Computed values

amorphous In-Ga oxide (In:Ga = 1:2), O atom (bonded to 2 In and 2 Ga; 3.02 Å from the defect) at interstitial H (charge +1; as a hydroxyl; nearest metals Ga at 2.4 Å, In at 2.6 Å, In at 2.7 Å, In at 3.0 Å and Ga at 3.1 Å) by HSE06 on r2SCAN geometries (remark: such values missed their lab check; a learned potential made the glass) => electric quadrupole coupling constant C_Q of the O-17 nucleus 3.30 MHz
In-Ga-Zn oxide (amorphous, 5:1:3 metal atomic ratio), O atom (bonded to 1 In, 1 Ga and 2 Zn; 3.50 Å from the defect) at interstitial H (charge -1; as H on metal; nearest metals In at 1.8 Å, In at 1.9 Å, Zn at 2.8 Å, Ga at 2.9 Å and Zn at 3.2 Å) by LAK on r2SCAN geometries (remark: such values missed their lab check; a learned potential made the glass; usually not the lowest form at this charge) => electric quadrupole coupling constant C_Q of the O-17 nucleus 2.08 MHz
amorphous In-Ga-Zn oxide (In:Ga:Zn = 4:1:1), O atom (bonded to 4 In; 3.99 Å from the defect) at interstitial H (charge +1; as a hydroxyl; nearest metals Zn at 2.4 Å, Ga at 2.5 Å, In at 2.6 Å, In at 2.8 Å and In at 2.9 Å) by r2SCAN (remark: such values missed their lab check; a learned potential made the glass) => electric quadrupole coupling constant C_Q of the O-17 nucleus 2.12 MHz, ηQ 0.80
a-InGaZnO4 obtained at a quenching rate of 3 K ps⁻¹, O atom (bonded to 1 Ga and 3 Zn; 2.79 Å from the defect) at an O vacancy with one H 4.4 Å away (charge +1; as H on metal; the missing O was bonded to 2 Ga and 1 Zn; the metals nearest to the vacant site are Ga at 1.8 Å, Ga at 2.0 Å, Zn at 2.7 Å, Zn at 2.9 Å and Zn at 3.2 Å) by r2SCAN (remark: such values missed their lab check; a learned potential made the glass) => electric quadrupole coupling constant C_Q of the O-17 nucleus 2.54 MHz, ηQ 0.67
amorphous In-Ga-Zn oxide (In:Ga:Zn = 3:2:1), O atom (bonded to 1 In, 1 Ga and 1 Zn; 2.78 Å from the defect) at an O vacancy holding one H (charge +1; as H on metal; the missing O was bonded to 1 In, 2 Ga and 1 Zn; nearest metals Ga at 1.8 Å, In at 2.0 Å, Ga at 2.6 Å, Zn at 3.1 Å and Ga at 3.2 Å) by LAK on r2SCAN geometries (remark: such values missed their lab check; a learned potential made the glass) => electric quadrupole coupling constant C_Q of the O-17 nucleus 5.43 MHz
amorphous In-Ga-Zn oxide (In:Ga:Zn = 3:1:1), O atom (bonded to 4 In; 3.72 Å from the defect) at an O vacancy holding one H (charge -1; as H on metal; the missing O was bonded to 2 In, 1 Ga and 1 Zn; nearest metals Zn at 2.0 Å, Ga at 2.1 Å, In at 2.3 Å, In at 2.5 Å and In at 3.2 Å) by LAK on r2SCAN geometries (remark: such values missed their lab check; a learned potential made the glass; it may ionize in a larger cell; metals trap two of the electrons, and in HSE06 such forms are almost never as stable as charge +1) => electric quadrupole coupling constant C_Q of the O-17 nucleus 3.55 MHz
amorphous Ga-Zn oxide (Ga:Zn = 5:1), O atom (bonded to 3 Ga; 2.87 Å from the defect) at interstitial H (charge -1; as a hydroxyl; nearest metals Ga at 2.4 Å, Ga at 2.5 Å, Ga at 2.8 Å, Ga at 3.0 Å and Ga at 3.2 Å) by HSE06 on r2SCAN geometries (remark: such values missed their lab check; a learned potential made the glass; metals trap two of the electrons; includes a lasting rearrangement of the glass) => electric quadrupole coupling constant C_Q of the O-17 nucleus 5.88 MHz
a-InZnO (In:Zn = 1:5), O atom (bonded to 4 Zn; 2.84 Å from the defect) at an O vacancy (charge +2; the missing O was bonded to 1 In and 3 Zn; nearest metals Zn at 2.4 Å, Zn at 2.5 Å, Zn at 2.7 Å, Zn at 3.1 Å and In at 3.1 Å) by LAK on r2SCAN geometries (remark: such values missed their lab check; a learned potential made the glass; includes a lasting rearrangement of the glass) => electric quadrupole coupling constant C_Q of the O-17 nucleus -2.55 MHz
a-InGaO (In:Ga = 1:1), O atom (bonded to 1 In and 2 Ga; to 2 In and 2 Ga without the defect; 2.46 Å from the defect) at an O vacancy holding one H (charge +1; as H on metal; the missing O was bonded to 1 In and 2 Ga; nearest metals Ga at 1.9 Å, In at 2.3 Å, Ga at 2.8 Å, In at 3.5 Å and In at 3.6 Å) by HSE06 on r2SCAN geometries (remark: such values missed their lab check; a learned potential made the glass) => electric quadrupole coupling constant C_Q of the O-17 nucleus 5.60 MHz
a-InZnO (In:Zn = 5:1), O atom (bonded to 3 In at 2.03 to 2.16 Å), pristine, quenched model 5 by r2SCAN (remark: such values missed their lab check; a learned potential made the glass) => electric quadrupole coupling constant C_Q of the O-17 nucleus 4.42 MHz, ηQ 0.46
a-GaZnO (Ga:Zn = 2:1), O atom (bonded to 3 Ga; 3.07 Å from the defect) at an O vacancy (charge +2; the missing O was bonded to 2 Ga and 1 Zn; nearest metals Zn at 2.6 Å, Zn at 3.0 Å, Ga at 3.1 Å, Ga at 3.2 Å and Ga at 3.6 Å) by r2SCAN (remark: such values missed their lab check; a learned potential made the glass) => electric quadrupole coupling constant C_Q of the O-17 nucleus 6.04 MHz, ηQ 0.36
In-Ga-Zn oxide (amorphous, 2:3:1 metal atomic ratio), O atom (bonded to 3 Ga; to 1 In and 3 Ga without the defect; 3.18 Å from the defect) at an O vacancy (charge +2; the missing O was bonded to 1 In and 2 Ga; nearest metals Ga at 2.3 Å, Ga at 2.4 Å, In at 2.6 Å, Zn at 2.8 Å and Ga at 3.1 Å) by r2SCAN (remark: such values missed their lab check; a learned potential made the glass; includes a lasting rearrangement of the glass) => electric quadrupole coupling constant C_Q of the O-17 nucleus 4.07 MHz, ηQ 0.11
a-InZnO (In:Zn = 1:1), O atom (bonded to 4 In; 3.31 Å from the defect) at interstitial H (charge +1; as a hydroxyl; nearest metals In at 2.6 Å, In at 2.6 Å, In at 2.8 Å, Zn at 2.9 Å and Zn at 3.1 Å) by r2SCAN (remark: such values missed their lab check; a learned potential made the glass) => electric quadrupole coupling constant C_Q of the O-17 nucleus 2.49 MHz, ηQ 0.45
In-Ga-Zn oxide (amorphous, 1:2:1 metal atomic ratio), O atom (bonded to 3 In and 1 Ga; to 2 In and 1 Ga without the defect; 3.59 Å from the defect) at an O vacancy (charge 0; the missing O was bonded to 2 In, 1 Ga and 1 Zn; nearest metals Zn at 1.7 Å, In at 2.1 Å, In at 2.1 Å, Ga at 2.5 Å and In at 3.3 Å) by r2SCAN (remark: such values missed their lab check; a learned potential made the glass) => electric quadrupole coupling constant C_Q of the O-17 nucleus -2.78 MHz, ηQ 0.55
a-InGaO (In:Ga = 1:5), O atom (neighbours Ga at 1.93 Å (which has 5 O), Ga at 1.95 Å (5 O), In at 2.08 Å (5 O), Ga at 2.29 Å (5 O); 2.43 Å from the defect) at interstitial H (charge -1; as H on metal; nearest metals Ga at 1.5 Å, In at 2.2 Å, Ga at 2.7 Å, Ga at 3.1 Å and Ga at 3.2 Å) by LAK on r2SCAN geometries (remark: such values missed their lab check; a learned potential made the glass; usually not the lowest form at this charge) => electric quadrupole coupling constant C_Q of the O-17 nucleus 2.74 MHz, ηQ 0.78
Ga2O3 in the amorphous state, O atom (bonded to 3 Ga; 2.91 Å from the defect) at an O vacancy (charge +2; the missing O was bonded to 3 Ga; nearest metals Ga at 1.8 Å, Ga at 2.1 Å, Ga at 2.4 Å, Ga at 2.8 Å and Ga at 3.3 Å) by LAK on r2SCAN geometries (remark: such values missed their lab check; a learned potential made the glass; the structure isn't a minimum in HSE06; includes a lasting rearrangement of the glass) => electric quadrupole coupling constant C_Q of the O-17 nucleus 5.06 MHz
In-Ga-Zn oxide (amorphous, 1:1:4 metal atomic ratio), O atom (bonded to 1 Ga and 3 Zn; 3.00 Å from the defect) at an O vacancy (charge 0; the missing O was bonded to 3 Zn; nearest metals Zn at 1.6 Å, Zn at 1.7 Å, Zn at 2.1 Å, Zn at 3.0 Å and Zn at 3.0 Å) by r2SCAN (remark: such values missed their lab check; a learned potential made the glass) => electric quadrupole coupling constant C_Q of the O-17 nucleus -2.68 MHz, ηQ 0.42
a-GaZnO (Ga:Zn = 1:1), O atom (bonded to 1 Ga and 3 Zn; 2.68 Å from the defect) at an O vacancy holding one H (charge +1; as H on metal; the missing O was bonded to 2 Ga and 1 Zn; nearest metals Ga at 1.6 Å, Ga at 2.0 Å, Zn at 2.5 Å, Zn at 3.1 Å and Zn at 3.3 Å) by LAK on r2SCAN geometries (remark: such values missed their lab check; a learned potential made the glass; the sign means little, as η is near 1) => electric quadrupole coupling constant C_Q of the O-17 nucleus 2.39 MHz
In-Ga-Zn oxide (amorphous, 1:3:6 metal atomic ratio), O atom (bonded to 1 In, 1 Ga and 2 Zn; to 1 In and 3 Zn without the defect; 1.72 Å from the defect) at an O vacancy (charge 0; the missing O was bonded to 2 Ga and 1 Zn; nearest metals Ga at 1.0 Å, Ga at 2.0 Å, Zn at 2.4 Å, Zn at 3.1 Å and Zn at 3.6 Å) by HSE06 on r2SCAN geometries (remark: such values missed their lab check; a learned potential made the glass) => electric quadrupole coupling constant C_Q of the O-17 nucleus 2.98 MHz
a-InGaO (In:Ga = 3:1), O atom (bonded to 3 In and 1 Ga; 2.64 Å from the defect) at two interstitial H from a split H2 (charge 0; as one H on metal and a hydroxyl; the metals nearest to either H are In at 1.9 Å, In at 2.4 Å, Ga at 2.4 Å, In at 2.5 Å and In at 2.9 Å) by r2SCAN (remark: such values missed their lab check; a learned potential made the glass) => electric quadrupole coupling constant C_Q of the O-17 nucleus -2.72 MHz, ηQ 0.74
a-InZnO (In:Zn = 2:1), O atom (bonded to 1 In and 3 Zn; 3.79 Å from the defect) at two interstitial H from a split H2 (charge 0; as one H on metal and a hydroxyl; the metals nearest to either H are Zn at 1.8 Å, In at 2.0 Å, Zn at 2.5 Å, In at 2.6 Å and In at 2.6 Å) by HSE06 on r2SCAN geometries (remark: such values missed their lab check; a learned potential made the glass) => electric quadrupole coupling constant C_Q of the O-17 nucleus -2.50 MHz
In-Ga-Zn oxide (amorphous, 1:4:1 metal atomic ratio), O atom (bonded to 2 Ga and 2 Zn; 3.01 Å from the defect) at an O vacancy (charge +2; the missing O was bonded to 1 In, 1 Ga and 1 Zn; nearest metals Ga at 2.0 Å, Zn at 2.3 Å, In at 2.8 Å, Ga at 3.1 Å and Zn at 3.1 Å) by r2SCAN (remark: such values missed their lab check; a learned potential made the glass; includes a lasting rearrangement of the glass) => electric quadrupole coupling constant C_Q of the O-17 nucleus 4.39 MHz, ηQ 0.35
amorphous In-Ga oxide (In:Ga = 2:1), O atom (bonded to 3 In and 1 Ga; 3.28 Å from the defect) at an O vacancy with one H 2.6 Å away (charge -1; as H on metal; the missing O was bonded to 2 In and 1 Ga; the metals nearest to the vacant site are In at 1.4 Å, In at 1.9 Å, Ga at 2.2 Å, In at 3.4 Å and In at 3.4 Å) by r2SCAN (remark: such values missed their lab check; a learned potential made the glass; metals trap two of the electrons, and in HSE06 such forms are almost never as stable as charge +1) => electric quadrupole coupling constant C_Q of the O-17 nucleus 2.54 MHz, ηQ 0.80
amorphous In-Ga-Zn oxide (In:Ga:Zn = 2:1:3), O atom (bonded to 2 Ga and 1 Zn; 2.39 Å from the defect) at interstitial H (charge +1; as a hydroxyl; nearest metals In at 2.7 Å, In at 2.8 Å, Zn at 2.8 Å, Zn at 2.8 Å and Ga at 3.1 Å) by LAK on r2SCAN geometries (remark: such values missed their lab check; a learned potential made the glass; includes a lasting rearrangement of the glass) => electric quadrupole coupling constant C_Q of the O-17 nucleus 5.33 MHz
amorphous In-Ga-Zn oxide (In:Ga:Zn = 1:1:2), O atom (bonded to 3 In and 1 Zn; 3.76 Å from the defect) at an O vacancy (charge +2; the missing O was bonded to 1 In, 1 Ga and 1 Zn; nearest metals In at 2.2 Å, Ga at 2.3 Å, Zn at 2.4 Å, Zn at 3.2 Å and Zn at 3.3 Å) by HSE06 on r2SCAN geometries (remark: such values missed their lab check; a learned potential made the glass) => electric quadrupole coupling constant C_Q of the O-17 nucleus 3.45 MHz
a-InZnO (In:Zn = 1:2), O atom (bonded to 3 In and 1 Zn at 2.00 to 2.17 Å), pristine, quenched model 7 by r2SCAN (remark: such values missed their lab check; a learned potential made the glass) => electric quadrupole coupling constant C_Q of the O-17 nucleus 1.53 MHz, ηQ 0.60
In-Ga-Zn oxide (amorphous, 3:1:2 metal atomic ratio), O atom (bonded to 2 In and 2 Zn; 3.50 Å from the defect) at an O vacancy (charge +2; the missing O was bonded to 3 In; nearest metals In at 2.5 Å, In at 2.6 Å, In at 3.0 Å, Zn at 3.2 Å and Zn at 3.4 Å) by HSE06 on r2SCAN geometries (remark: such values missed their lab check; a learned potential made the glass) => electric quadrupole coupling constant C_Q of the O-17 nucleus 4.14 MHz
a-GaZnO (Ga:Zn = 1:5), O atom (bonded to 1 Ga and 3 Zn; 3.58 Å from the defect) at an O vacancy holding two H (charge +2; as one H on metal and a hydroxyl; the missing O was bonded to 2 Ga and 1 Zn; nearest metals Ga at 1.7 Å, Zn at 2.0 Å, Ga at 2.9 Å, Zn at 3.0 Å and Ga at 3.3 Å) by r2SCAN (remark: such values missed their lab check; a learned potential made the glass) => electric quadrupole coupling constant C_Q of the O-17 nucleus 2.12 MHz, ηQ 0.41
In-Ga-Zn oxide (amorphous, 5:1:6 metal atomic ratio), O atom (neighbours Zn at 1.97 Å (which has 4 O), In at 2.20 Å (3 O), In at 2.23 Å (6 O), In at 2.41 Å (6 O); 2.62 Å from the defect) at an O vacancy (charge 0; the missing O was bonded to 1 In and 2 Zn; nearest metals In at 1.3 Å, Zn at 1.7 Å, Zn at 2.7 Å, Zn at 2.8 Å and Zn at 3.2 Å) by r2SCAN (remark: such values missed their lab check; a learned potential made the glass; includes a lasting rearrangement of the glass; the sign means little, as η is near 1) => electric quadrupole coupling constant C_Q of the O-17 nucleus -0.79 MHz, ηQ 0.85
In2O3 in the amorphous state, O atom (bonded to 3 In; 2.80 Å from the defect) at interstitial H (charge -1; as a hydroxyl; nearest metals In at 2.6 Å, In at 2.7 Å, In at 2.7 Å, In at 2.9 Å and In at 3.5 Å) by HSE06 on r2SCAN geometries (remark: such values missed their lab check; a learned potential made the glass; it may ionize in a larger cell; metals trap two of the electrons, and in HSE06 such forms are almost never as stable as charge +1; includes a lasting rearrangement of the glass) => electric quadrupole coupling constant C_Q of the O-17 nucleus -4.62 MHz